Simulation summary

r²SCAN+rVV10 predicts that the band of the O-H stretch of hydrogen-bonded OH bonded to Ru and Si (one mode per cell) at the reacting site before the step O-H* + O-Ru(C5H5)* → (O)2Ru* + CpH (earlier: RuCp2 binds at O-H and loses Cp as CpH) on a-SiO2 terminated by OH at an areal density of 4.1 nm⁻² (simulation cell of 1.5 nm²) (remark: such values missed their lab check in r2SCAN+rVV10; one small patch, and a learned potential made the glass; rough for a hydrogen-bonded group) has an anharmonic wavenumber (Morse estimate) of 3123 cm-1.